Calculated properties

According to r²SCAN+rVV10, the W/o-Hf0.5Zr0.5O2/W stack in short circuit ((001)-oriented Pca2_1 film, (110)-oriented metal) (8 cation planes thick, ordered alloy, at -1% biaxial strain, bcc W strained to fit the film, abrupt single-domain model, polarization counted from cubic fluorite, at the interface that the polarization points away from) (remark: not checked against measurements) has a number of contacts per unit area between film Hf and electrode W atoms of 15.5 per nm², a shortest Hf(film)–W(electrode) distance of 2.96 Å and a mean interfacial bond length between film Hf and electrode W of 3.52 Å.